Calculated properties

SrLaRh2N2 [P-4m2, tetragonal], neutral native nitrogen interstitial, vs. pure elements, 24 atoms/cell by DFT-LDA (remark: doubtful: it includes the strain energy of another functional's geometry) => defect formation energy 0.42 eV
Zr3RuZn2 [P-3m1], neutral B interstitial, 36-atom cell, from the pure elements by BLYP (remark: doubtful: it includes the strain energy of another functional's geometry) => defect formation energy 0.17 eV
Ti4InBiN2 [P-6m2, hexagonal], neutral nitrogen monovacancy, vs. pure elements, 32 atoms/cell by PET-OMAD-S (machine-learned potential) => defect formation energy 4.53 eV
MnZnFe4O8 [F-43m, cubic], neutral iron monovacancy, vs. pure elements, 28 atoms/cell by DFT (PBEsol) (remark: doubtful) => defect formation energy 1.47 eV
TlGeF2Br [P-1, triclinic], neutral bromine monovacancy, vs. pure elements, 30 atoms/cell by HSE06 hybrid DFT (remark: doubtful: it includes the strain energy of another functional's geometry) => defect formation energy 2.76 eV
YAuGa6 [P4/mmm, tetragonal], neutral antisite yttrium on the gallium sublattice (next to 5 Ga), vs. pure elements, 32 atoms/cell by AM05 (remark: doubtful: it includes the strain energy of another functional's geometry) => defect formation energy -0.04 eV
Ga8N3P3Sb2 [Pm, monoclinic], neutral native nitrogen interstitial, vs. pure elements, 32 atoms/cell by PET-MAD-S 1.6 (machine-learned potential) => defect formation energy 1.18 eV
InGaAl3P5 [Cm], neutral In interstitial, 30-atom cell, from the pure elements by PET-OMat-S (machine-learned potential) => defect formation energy 3.85 eV
Sc5Ag4Al [P4/mmm], neutral Ag vacancy (14-fold site), 40-atom cell, from the pure elements by PET-MAD-S 1.6 (machine-learned potential) => defect formation energy 1.47 eV
BaCaZnIn [F-43m], neutral Ba-on-Ca antisite, 32-atom cell, from the pure elements by DFT (PBEsol) => defect formation energy 0.15 eV
Ca3Cu2Zn2P4 [P-3m1], neutral H interstitial, 44-atom cell, from the pure elements by HSE06 hybrid DFT (remark: doubtful: it includes the strain energy of another functional's geometry) => defect formation energy 1.14 eV
Cs2SeCl6 [Fm-3m], neutral Se interstitial, 36-atom cell, from the pure elements by DFT (PBEsol) (remark: doubtful) => defect formation energy 0.85 eV